With r2SCAN+rVV10, we obtain for a monoclinic InVO₄(110) slab in C2/m, monoclinic an ionization energy of 7.09 eV.
Calculations on Cu₃Hg₂I₇ in C222₁, orthorhombic with HSE06 yield a calculated least direct gap of 1.54 eV.
Calculations on a BaSrIr(102) slab in P2₁/m, monoclinic with r2SCAN+rVV10 yield a surface energy of 0.41 J/m2.
With r2SCAN, we obtain for Ti₅Tc₄Co₂ in Cmcm, orthorhombic a net moment of 0.00 μB/atom.
Calculations on AgB₃O₅ in P2₁2₁2₁, orthorhombic with r2SCAN yield a depth of the self-trapped hole's level of 0.89 eV and a hole self-trapping energy of 0.28 eV.
With r2SCAN, against HSE06's band edges, we obtain for Hᵢ in AgCu₂TaTe₂Se₂ in Cmm2, orthorhombic a defect's donor level, below the conduction-band bottom of 1.23 eV, a defect's acceptor level, above the valence-band top of 0.84 eV, a defect's deepest level, from the nearer band edge of 0.84 eV and a formation energy of interstitial H⁺ at the valence-band top of 1.44 eV.
Calculations on Sr3Y8CuF32 in P1 with r2SCAN (remark: the magnetic order is undecided) yield a net moment of 0.02 μB/atom.
With optB86b-vdW, we obtain for Sn₄SF₆ in R3, rhombohedral an energy of formation of -1.99 eV/atom.
With r2SCAN, we obtain for EuCo₂B₂ in I4/mmm, tetragonal a bulk modulus of 116 GPa.
Calculations on La₃Pd₂ in R3̄, rhombohedral with r2SCAN yield a bulk modulus of 53 GPa.
Calculations on Nb2PSe2 in P21/m with r2SCAN (remark: the magnetic order is undecided) yield a largest atomic moment of 0.24 μB, a magnetisation of 0.00 T, a size of the spin polarisation at Fermi level of 0.00 % and a lead of parallel spins over the best other order of -2 meV per magnetic atom.
With HSE06, we obtain for Li₂Ba₄Si₄O₁₂Te in I4̄2m, tetragonal a calculated least direct gap of 3.92 eV and a calculated band gap with spin-orbit coupling of 3.72 eV.
With r2SCAN, we obtain for Y2NiRu in Fm-3m a volume of 19.5 Å³/atom.
With r2SCAN, we obtain for HfTi₂TaC₃N in R3m, rhombohedral a bulk modulus of 279 GPa.
With HSE06, we obtain for CaSiN₂ in P2₁2₁2₁, orthorhombic a calculated band gap of 4.64 eV. When CaSiN2 (orthorhombic, Pbca) is measured, the optical gap is 4.16 eV (approximate value, diffuse reflection spectrum).
Calculations on the (110) surface of BeZn2Si3As6 in I-42d (slab: large) with the study of adsorption in HSE06+D4 (starting from r2SCAN's structures) yield an adsorption energy of H by HSE06+D4 of -0.01 eV.
With r2SCAN, we obtain for interstitial He in Y3Ru2ZnN in Fd-3m a binding energy of one added He atom of -1.13 eV, a volume that one added He atom takes up of 1.5 Å³ and a change of the cell's net moment with one He atom added of 1.02 μB.
Calculations on Th₂HfSe₆ in P3̄1m, trigonal with r2SCAN+rVV10 yield a bulk modulus of 29 GPa.
With HSEsol, we obtain for RaCd₁₈Zn₁₇Se₃₅S in Cm, monoclinic a volume of 25.4 Å³/atom.
With the study of a defect (r2SCAN+rVV10, against HSE06's band edges, with one trapped carrier's self-interaction removed), we obtain for K on Ba's site in Ba2PtZrO6 in Fm-3m a defect's formation energy in mid-gap, under the growth that favours it of -0.44 eV.
Calculations on a Lu₇AgGe₄O₂₀(101̄) slab in P1, triclinic with r2SCAN (remark: may be polar) yield a surface energy of 1.12 J/m2.
Calculations on the (0001) surface of InAl11O17 in P63/mmc with r2SCAN (remark: may be polar) yield a surface energy of 1.36 J/m2.
Calculations on Hf₂BN in R3m, rhombohedral with r2SCAN yield a shear modulus of 148 GPa and a Young's modulus of 364 GPa.
Calculations on V(N)⁰ in RbHf₂N₃ in P3̄m1, trigonal (in the nitrogen-rich limit) with r2SCAN yield a defect formation energy of 4.06 eV.